DFT results

interstitial Ga near the amorphous-SiO2-on-amorphous-InGaZnO4 interface (model 2), 2.3 Å into the amorphous SiO2 from interface 2, bonded to 5 O at charge +3, bonded to 1 O at charge +1
functional: TASK
remark: one site in one model; shallow levels aren't counted; its depth differs with its charge
stable charge state at the a-InGaZnO4 VBM: 3 e
stable charge q with the Fermi energy at the amorphous InGaZnO4 conduction-band edge: 1 e